{"formula": "Si0.5Ge0.5(100)-(2×1) with its dimer atoms each bearing one F", "case": "etch step F(g) → F (on the site's own Ge), with the surface's Ge-Si and Ge-F parted, and Si-F formed (the first reaction of F• near the Ge-Si back bond of (*Si)GeF3; once the site has reacted with 2 F2), at a site where one Ge atom starts bonded to F at 1.70, F at 1.75, F at 1.75, F at 2.28, Si at 2.37 Å, 1.22 nm² cell", "xc": "r2SCAN+rVV10", "remark": "not checked against measurements; one random arrangement of the alloy", "reaction energy ΔEr from the isolated reactants to the product [eV]": -3.74}
{"formula": "reaction Cu(P(CH3)3)(acac)* → Cu(CH3C(O)CHC(CH2)O)(P(CH3)3)* + H* on Al-terminated θ-CuAl2(001) precovered with 16.4 H per nm²", "case": "1.83 nm² cell, acac: acetylacetonate", "xc": "optB88-vdW//rev-vdW-DF2", "remark": "the same calculation in rev-vdW-DF2 missed its lab check on clean surfaces' barriers; the surface itself rearranges; the layer rearranges into a higher form than its reference, and a lower one may exist; may include a further rebuilding of the surface; a lower path, on which other bonds change too, may exist; the clean surface was searched harder than the layer", "ΔΔE_TS (covered − clean, each vs. gas phase) [eV]": 2.20}
{"formula": "OH-terminated α-cristobalite SiO2(101) with 4.9 single Si-OH groups per nm²", "case": "band of the O-H stretch of weakly hydrogen-bonded OH bonded to Si (the lower in wavenumber of 2 such; 3 modes per cell) at the reacting site before the step O-SiMe3* + AlCl3 → O-AlCl2* + SiMe3Cl (earlier: SiMe3(NMe2) binds at O-H and loses NMe2 as HNMe2), slab model with a cell area of 1.6 nm²", "xc": "r2SCAN+rVV10", "remark": "such values missed their lab check in r2SCAN+rVV10", "harmonic vibrational frequency (intensity-weighted average) [cm-1]": 3692, "ω_harm (D in place of H) [cm-1]": 2689}
{"formula": "In-Zn-O in the amorphous phase (In:Zn at. ratio 1:1)", "case": "O atom (bonded to 2 In and 2 Zn; 3.79 Å from the defect) at an O vacancy holding one H (charge -1; as H on metal; the missing O was bonded to 3 In; nearest metals In at 2.1 Å, In at 2.2 Å, In at 2.3 Å, Zn at 3.1 Å and Zn at 3.2 Å)", "xc": "r2SCAN", "remark": "such values missed their lab check; a learned potential made the glass; it may ionize in a larger cell; metals trap two of the electrons, and in HSE06 such forms are almost never as stable as charge +1", "C_Q(¹⁷O) [MHz]": -1.59, "quadrupolar asymmetry parameter ηQ": 0.23}
{"formula": "GeSe2 glass", "case": "one HCl molecule, at one cell's bottleneck, in a ring of 10 Ge and 10 Se atoms, centred 2.49 Å from the nearest atom of the undisturbed glass, closest contact H to Se 2.03 Å", "xc": "r2SCAN+rVV10", "remark": "not checked against measurements; a learned potential made the glass", "gas permeation barrier, taken as the maximum insertion energy along the easiest path through the glass with respect to the free gas [eV]": 0.25, "migration energy Em (deepest site to the peak of the lowest-barrier path across the glass) [eV]": 0.72, "ZPE-corrected minus uncorrected permeation barrier [eV]": 0.03}
{"formula": "metathesis reaction HfH3F + AlH3 → HfH4 + AlH2F in the gas phase", "xc": "collision-limit rate theory on PW6B95-D3(BJ)//ωB97X-D3(BJ)", "remark": "not checked against measurements; no saddle was found, and the real rate may be far lower; the pair may be trapped as a complex", "log10 of the upper-bound bimolecular rate constant in cm³/(molecule·s) at 100 °C (high-pressure limit)": -18.7, "log10 of the upper-bound bimolecular rate constant in cm³/(molecule·s) at 200 °C (high-pressure limit)": -16.7, "log10 of the upper-bound bimolecular rate constant in cm³/(molecule·s) at 300 °C (high-pressure limit)": -15.4, "log10 of the upper-bound bimolecular rate constant in cm³/(molecule·s) at 400 °C (high-pressure limit)": -14.4}
{"formula": "surface reaction SiH2I2* → SiH2I* + I* on silicon-terminated NiSi2(111) precovered with 5.2 CH2CHCH2/nm²", "case": "periodic surface cell of 1.15 square nanometres", "xc": "rev-vdW-DF2", "remark": "this method missed its lab check on clean surfaces' barriers; the layer has a lower arrangement that the search missed; the barrier may be too high, as the path starts above the reactants' lowest state; the surface itself rearranges; the layer rearranges into a higher form than its reference, and a lower one may exist; the search may have missed a lower arrangement of the layer; only an estimate, as no saddle converged", "apparent activation barrier, referenced to the gas-phase reactant [eV]": 1.23}
{"formula": "gaseous RuH2(PF3)3", "case": "name: dihydridotris(trifluorophosphine)ruthenium", "xc": "G0W0@ωB97X-D3(BJ)//ωB97X-D3(BJ)", "remark": "not checked against measurements", "EB of occupied level 13 (numbered from the HOMO, degenerate levels grouped) [eV]": 19.6, "EB of occupied level 14 (numbered from the HOMO, degenerate levels grouped) [eV]": 22.7, "EB of occupied level 15 (numbered from the HOMO, degenerate levels grouped) [eV]": 38.5, "EB of occupied level 16 (numbered from the HOMO, degenerate levels grouped) [eV]": 40.0}
{"formula": "rearranged a-Si3N4 slab with NH2 and NH species", "case": "one impact of a neutral 25 eV O atom, perpendicular impact on a slab at 0 K, lateral offsets of 1.12 Å from N lying 4.2 Å below the uppermost host atom and 0.41 Å from Si lying 5.2 Å below it, depth negative above that atom", "xc": "r2SCAN molecular dynamics", "remark": "one trajectory, not a mean; a learned potential made the glass", "nearest-neighbor distance dNN of the projectile at 0.5 fs [Å]": 2.87, "nearest-neighbor distance dNN of the projectile at 4.1 fs [Å]": 2.49, "nearest-neighbor distance dNN of the projectile at 7.8 fs [Å]": 2.21, "nearest-neighbor distance dNN of the projectile at 11.4 fs [Å]": 2.11, "nearest-neighbor distance dNN of the projectile at 15 fs [Å]": 2.20, "nearest-neighbor distance dNN of the projectile at 18.6 fs [Å]": 2.25}
{"formula": "rutile SnO2", "sg": "P42/mnm", "case": "F on O's site next to Ga on Sn's site, in its lowest form at each charge", "xc": "HSEsol", "remark": "not checked against measurements", "relaxation volume (charge state +1, electron reservoir at the VBM) [Å^3]": -2.8, "trace of the relaxation volume tensor for q = +1, EF at the CBM [Å^3]": 5.8}
{"formula": "(111) face of bare silver", "case": "ordered monolayer of the phosphonic acid C10H6F17O3P (R-PO(OH)2 → RPO3* + H2, R = 1H,1H,2H,2H-perfluorodecyl), grafting density 3.47 molecules/nm², 1 per simulation cell", "xc": "BEEF-vdW on rev-vdW-DF2 geometries", "remark": "this kind of calculation missed its lab check; such changes were mostly too negative", "overlayer-induced change in work function ΔW [eV]": 2.43}
{"formula": "wurtzite-structure GaN containing 12.5 at.% zinc and 12.5 at.% germanium relative to total cations", "case": "zero stress, one Ga36Zn6Ge6N48 special quasirandom structure (SQS)", "xc": "HSE06", "remark": "not checked against measurements", "piezoelectrically stiffened longitudinal sound velocity along the c axis [km/s]": 7.94}
{"formula": "ordered Hf0.5Zr0.5O2", "sg": "No. 7", "case": "N at the O position next to Al at the Zr position, polar orthorhombic phase, Hf and Zr in alternate (001) planes, charge +3, spin 1/2, on the O site with 1 Hf and 2 Zr at a mean 2.11 Å, about C1 symmetry, nucleus: Al with 4 O at 1.79 to 1.90 Å, 1 N at 1.94 Å, 1 Hf at 2.92 Å and 1 Zr at 2.92 Å, part of the defect, 1.94 Å from the atom with the most spin", "xc": "r2SCAN on HSE06 geometries", "e²qQ/h of ²⁷Al [MHz]": 12.5, "N↑ − N↓ in the atom's Voronoi cell [electrons]": 0.015}
{"formula": "amorphous hydrogenated carbon (a-C:H) containing 36 at.% hydrogen (C96H54 model)", "case": "reaction C-C + HBr → C-Br + H-C of one molecule with one C-C bond, at a representative 1.57 Å bond whose attacked C binds 1 H and 3 C and whose leaving C binds 4 C at 98°, 104° and 121° to the bond", "xc": "PBE0-D3(BJ) on r2SCAN+rVV10 geometries", "remark": "the glass is a bond-switching model", "calculated band gap at Γ of the host cell before the molecule is added [eV]": 3.67, "calculated zone-centre energy gap of the cell before the neighbouring molecule reacts [eV]": 3.57}
{"formula": "amorphous 1:1:2 indium-gallium-zinc oxide", "case": "Zn atom (bonded to 3 O; to 4 O without the defect; 2.26 Å from the defect) at an O vacancy (charge 0; the missing O was bonded to 1 Ga and 3 Zn; nearest metals Ga at 1.4 Å, Zn at 1.7 Å, Zn at 1.7 Å, Zn at 2.3 Å and Zn at 3.3 Å)", "xc": "r2SCAN", "remark": "not checked against measurements; a learned potential made the glass; with the core hole its sign may differ", "Zn 1s binding energy shift in the initial-state approximation, relative to the Zn mean in the pristine film [eV]": 0.89, "ΔEB(Zn 1s, initial state) with respect to the same site in the defect-free cell [eV]": 0.79}
{"formula": "GaP", "case": "interstitial C atom, charge state +1, 1 unpaired electron, free-carrier scattering neglected, defect concentration 1 × 10²⁰ cm⁻³", "xc": "HSE06 (partly with r2SCAN force constants) + T-matrix and Boltzmann transport", "remark": "the same calculation in r2SCAN missed its lab check on dopants that give free carriers; the defect's scattering is probably a little low; leaves out scattering by the defect's spin or reorientation; from a small supercell, whose images affect the defect strongly", "mode-averaged phonon-defect scattering rate at 0.5 THz with only the interatomic force constants (IFCs) perturbed [ns⁻¹]": 0.038, "mode-averaged phonon-defect scattering rate at 1 THz with only the interatomic force constants (IFCs) perturbed [ns⁻¹]": 0.75, "mode-averaged phonon-defect scattering rate at 1.5 THz with only the interatomic force constants (IFCs) perturbed [ns⁻¹]": 5.9, "mode-averaged phonon-defect scattering rate at 2 THz with only the interatomic force constants (IFCs) perturbed [ns⁻¹]": 43, "mode-averaged phonon-defect scattering rate at 3 THz with only the interatomic force constants (IFCs) perturbed [ns⁻¹]": 62}